Calculated properties

orthorhombic Zr$_{3}$Ru$_{6}$SnGe$_{2}$ (space group Immm, No. 71)
functional: r2SCAN meta-GGA
mean Ge–neighbor distance (8 nearest neighbors): 2.716 Å

orthorhombic Co$_{4}$CuAgAl$_{2}$ (space group Cmmm, No. 65)
functional: HSE06 hybrid DFT
atomic volume: 13.4 Å³ per atom

cubic perovskite SrFeO$_{3}$
functional: SevenNet-0 (machine-learned potential)
frequency of the lowest Γ-point optical mode (negative values denote imaginary frequencies): 117.2 cm⁻¹

tetragonal Sc$_{2}$ZrZn (space group P4/mmm, No. 123)
functional: DFT (PBEsol)
remark: doubtful
direction-averaged ρλ: 13.32 10⁻¹⁶ Ω m²

cubic SrLaAgSn (space group F$\bar{4}$3m, No. 216)
functional: HSE06 hybrid DFT
remark: without LO-TO splitting
highest Γ-point phonon frequency: 126 cm⁻¹

monoclinic KClF$_{2}$ (space group C2/m, No. 12)
functional: AFQMC
E$_{coh}$: 2.728 eV/atom

tetragonal YAlN$_{2}$ (space group I$\bar{4}$2d, No. 122)
functional: MACE-MPA-0 (machine-learned potential)
enthalpy of formation: -1.36 eV/atom

monoclinic Ge$_{2}$Bi$_{2}$Te$_{3}$Se$_{3}$ (space group Cm, No. 8)
functional: MACE-MPA-0+D3(BJ) (machine-learned potential)
B$_{0}$: 26 GPa

trigonal Sc$_{3}$GaAl$_{2}$N$_{6}$ (space group P$\bar{3}$m1, No. 164)
functional: HSE06 hybrid DFT
calculated lowest direct bandgap: 3.201 eV

monoclinic Ta$_{3}$NbCN$_{3}$ (space group Pm, No. 6)
functional: r2SCAN meta-GGA
calculated band-gap energy: 0.00 eV

triclinic SbP$_{3}$O$_{4}$F$_{4}$ (space group P1, No. 1)
functional: HSE06+D3(BJ)
remark: doubtful
conduction-band effective mass: 1.51 m_0

orthorhombic SrCaMg$_{4}$Ga$_{2}$Sn$_{2}$ (space group Amm2, No. 38)
functional: DFT-LDA
average DOS within approximately ±0.2 eV of the Fermi level: 0.296 states/eV per atom

cubic ScPtAs (space group F$\bar{4}$3m, No. 216)
functional: PET-OMAD-S (machine-learned potential)
longitudinal acoustic velocity (polycrystalline average): 4.438 km/s
transverse sound velocity v$_{t}$ of the polycrystalline aggregate: 2.223 km/s
elastic Debye temperature θ$_{D}$: 278.7 K

orthorhombic CuBiZrS$_{4}$ (space group Imma, No. 74)
functional: r2SCAN meta-GGA
conduction-band effective mass: 0.35 m_0

RbKAuAs (space group P21/m)
functional: MACE-MPA-0 (machine-learned potential)
enthalpy of formation: -0.50 eV/atom

cubic MoAu$_{2}$ (space group Fd$\bar{3}$m, No. 227)
functional: WC
average DOS within approximately ±0.2 eV of the Fermi level: 1.111 states/eV per atom

orthorhombic PdAg$_{5}$ (space group Cmmm, No. 65), biaxially strained by +2.4% in the (100) plane, cell otherwise fixed
functional: DFT (PBEsol)
average DOS within approximately ±0.2 eV of the Fermi level: 0.279 states/eV per atom
E(ε) − E(0): 14.81 meV atom⁻¹
direction-averaged in-plane stress σ$_{ip}$ (positive for tension): 5.701 GPa

tetragonal AgZnGa$_{6}$ (space group P4/mmm, No. 123), using the MgZnGa$_{6}$ cell parameters
functional: r2SCAN meta-GGA
average DOS within approximately ±0.2 eV of the Fermi level: 0.349 states/eV per atom

cubic Laves phase TiCo$_{2}$, +3% (110) biaxial strain
functional: DFT-LDA
frequency of the lowest Γ-point optical mode (negative values denote imaginary frequencies): -88.63 cm⁻¹

orthorhombic MgSiPAs (space group I2$_{1}$2$_{1}$2$_{1}$, No. 24)
functional: r2SCAN meta-GGA
remark: without LO-TO splitting
highest Γ-point phonon frequency: 464 cm⁻¹

H2AlCl5 (space group P1)
functional: G0W0+BSE
E$_{b}$^exc of the direct-exciton ground state: 1.693 eV
lowest optically allowed excitonic transition energy: 7.243 eV
RI at 589 nm (incl. excitons): 1.656

NaAuPbSe2 (space group P2/c)
functional: AM05
directional harmonic mean hole mass ⟨1/m$_{h}$*⟩⁻¹: 0.494 m_0

FrRbAg2Te2 (space group P-3m1)
functional: HSE06 hybrid DFT
calculated band-gap energy: 1.20 eV

Ta2Nb2CN (space group Imm2)
functional: HSE12s
average DOS within approximately ±0.2 eV of the Fermi level: 0.663 states/eV per atom